Calculated properties

| crystal | symmetry | case | theory | remark | result | experiment |
|---|---|---|---|---|---|---|
| GaAlN2 | P3m1 | neutral N vacancy (next to 3 Al and 1 Ga), 36-atom cell, from the pure elements | PET-OMat-S (machine-learned potential) | - | formation energy E_f 4.15 eV | - |
| La2Co3 | Cmce | (110) surface, 4.3 Å film | DFT (PBEsol) | - | surface energy per unit area 0.98 J/m² | - |
| BaPtGe | P213 | - | SCAN | - | computed band gap 0.00 eV | - |
| TaNi2 | I4/mmm | (110) surface, 6.7 Å film | EAM (force field) | - | surface energy per unit area 1.92 J/m² | - |
| Cd4TeSe2S | P-42m, #111 | - | DFT (PBE) | - | longitudinal sound speed in the polycrystalline material 3.482 km s⁻¹; transverse sound velocity vt of the polycrystalline aggregate 1.691 km s⁻¹; Debye temperature (elastic) 180.5 K | - |
| HfZr2TiNbN5 | Imm2, #44 | - | DFT (r2SCAN) | - | average distance from Zr to its 6 nearest neighbors 2.259 Å | - |
| CoCu(11-20) surface | P-6m2, #187 | 4.9 Å film | DFT (PBE) | - | DOS within ~0.2 eV of EF 1.069 states/eV per atom; near-EF spin polarization -62.44 %; largest atomic spin magnetic moment 1.892 μ_B | - |
| LiSbTe2 | P-42_1m, #113 | - | DFT (PBEsol) | - | cell length a 7.345 Å; c 4.275 Å; ρ 5.527 g/cm3; mean nearest-neighbour distance 2.866 Å; shortest interatomic contact 2.828 Å | - |
| Cd2Zn5STe6 | R3m, #160 | Ga replacing Zn (Ga_Zn) (site 2 of 5), 6.67% Ga | PBE+U | doubtful: the moment doesn't fit the electron count, so bands are partly filled on this k-mesh | M_tot per cell 0.840 μ_B; largest atomic spin magnetic moment 0.199 μ_B | - |
| ordered Al0.5In0.5N | P4/mmm, #123 | - | DFT (PBEsol) | - | highest phonon frequency at q = 0 for the cell used in the calculation 629.2 1/cm | - |
| ordered Hf0.5Ti0.5O2 | P2_1/m, #11 | - | DFT (PBE) | - | cell length a 6.083 Å; unit-cell parameter b 3.637 Å; c 6.934 Å; ρ 6.770 g/cm3; mean nearest-neighbour distance 1.911 Å; conventional-cell β 111.8 deg | Hf0.5Ti0.5O2 (Pbcn): density 7.21 g/cm³ |
| CdGePAs | R3m, #160 | - | DFT (PBEsol) | - | lowest ω_opt(Γ) (< 0 if imaginary) 44.31 1/cm | - |
| Si4CGe3(010) surface | Cm, #8 | 7.3 Å film | r2SCAN+D3(BJ)-ATM | doubtful: it includes the strain energy of another functional's geometry | surface energy per unit area 1.17 J/m² | - |
| ordered Ge0.5Si0.5O2 | P2_1, #4 | - | DFT (r2SCAN) | - | shortest interatomic contact 1.602 Å | - |
| RhCuF8 | Imm2 | (100) surface, 6.2 Å film | r2SCAN+rVV10 | - | largest atomic spin magnetic moment 0.828 μ_B | - |
| As2 Re3 S3 | P$\bar{6}$2m | neutral antisite S on the Re sublattice, 24-atom cell | DFT (PBEsol) | - | DOS within ~0.4 eV of EF 0.569 states/eV per atom | - |